Calculated properties

tetragonal strontium magnesium tungstate, (112) slab / r2SCAN (remark: perhaps lowered by a distortion) / surface formation energy 1.22 J m⁻²
Si2Te2SeS [C2] / r²SCAN+rVV10 / shear modulus 14 GPa / elastic modulus 35 GPa